DFT results

When an anatase-type TiO2–SiO2 superlattice with (001) stacking (1 and 1 cation planes in turn, stress-free, space group I-4m2, the ideal anatase cell's axes a ≤ b) is calculated with r2SCAN+rVV10 (remark: this method missed its lab check), the a-axis soft-mode contribution normalized to the a-axis ionic dielectric constant is 0.55 and the soft-mode fraction of the ionic dielectric constant along b is 0.55.
We ran LDA on SrSnO3 crystallized in a perovskite lattice ((001) film at 0% biaxial strain, space group Pnma, pseudocubic axes a ≤ b) (remark: the same calculation in r2SCAN+rVV10 missed its lab check; r2SCAN+rVV10 missed a lab check of how strain shifts anatase's soft mode) and found that its a-axis soft-mode contribution normalized to the a-axis ionic dielectric constant is 0.20 and its fraction of the c-axis ionic permittivity due to the soft mode is 0.19.